crystal; symmetry; case; theory; remark; result; measured
β-Ga2O3; C2/m; vacancy of Ga, on the Ga site with 4 O neighbours at a mean 1.84 Å, net spin 2 μB at charge -1 and 1 μB at charge -2, in a metastable form at charge -2; r2SCAN; "one charge is never the lowest (negative U); this method missed its lab check"; "(-1/-2) double acceptor level above the valence band 1.35 eV; (-1/-2) double acceptor level below the conduction band 1.68 eV"; -
4H-SiC; P63mc; Au on Si's site, on the hexagonal site of Si, net spin 2 μB at charge +1 and 3 μB at charge 0; HSE06; -; "(+1/0) donor level above the valence band 0.49 eV; (+1/0) donor level below the conduction band 2.65 eV"; -
beta-Si3N4; P6_3/m, no. 176; N antisite on the Si site, spin-polarized, total moment 1 μB at charge state -2 and 0 μB at charge state -3; HISS; this method missed its lab check; "(-2/-3) triple acceptor level above the valence band 4.50 eV; (-2/-3) triple acceptor level below the conduction band 2.13 eV"; -
α-Al2O3; R-3c; Pt on Al's site; HSE06; "spin-orbit coupling matters here, and is left out; less sure for a partly filled d or f shell; a charge may not be stable; the host's gap may be too narrow"; "(-1/-2) double acceptor level above the valence band 6.09 eV; (-1/-2) double acceptor level below the conduction band 2.02 eV; (-2/-3) triple acceptor level above the valence band 6.12 eV; (-2/-3) triple acceptor level below the conduction band 1.99 eV"; -
ZrHfO4; P-1, no. 2; Al substituting for Zr, ordered alloy; r2SCAN with HSE06 band edges + a polaron self-interaction correction; "a charge may not be stable; the host's gap may be too narrow; the carriers probably lie mostly on the host's atoms; this method missed its lab check"; "(0/-1) acceptor level above the valence band 1.20 eV; (0/-1) acceptor level below the conduction band 4.18 eV"; -
monoclinic HfO2; P2_1/c, no. 14; defect pair of N substituting for O and Si substituting for Hf, lowest-energy structure taken separately for each charge; r2SCAN; not checked against measurements; "(+3/+2) triple donor level above the valence band 1.22 eV; d(ET − EV)/dp, +3/+2 level 27 meV/GPa; pressure dependence of the (+3/+2) level depth below EC, d(EC − ET)/dP -22 meV/GPa"; -
alpha-Ge; -; O at a substitutional site, lowest-energy structure taken separately for each charge; r2SCAN; -; "(-1/-2) double acceptor level above the valence band 0.42 eV; d(ET − EV)/dp, -1/-2 level 18 meV/GPa; pressure dependence of the (-1/-2) level depth below EC, d(EC − ET)/dP 28 meV/GPa"; -
diamond cubic Si; Fd-3m; Co on Si's site, net spin 1 μB at charge 0 and 2 μB at charge -1; r2SCAN; "may be a broken-symmetry spin state; this method missed its lab check"; "(0/-1) acceptor level above the valence band 0.49 eV; (0/-1) acceptor level below the conduction band 0.28 eV"; Si (Fd-3m): defect level above the valence band = 0.39 eV (for Co, acceptor), defect level below the conduction band = 0.52 eV (for Co, acceptor, optical)